Calculated properties

(Zn, Sn) co-doped layered hexagonal AlN with 25% Zn and 25% Sn on the cation sites, layers held flat, zero pressure, one Al24Zn12Sn12N48 SQS / r²SCAN+rVV10 / effective CN of N: 4.0 / mean bond length of nitrogen atoms: 2.000 Å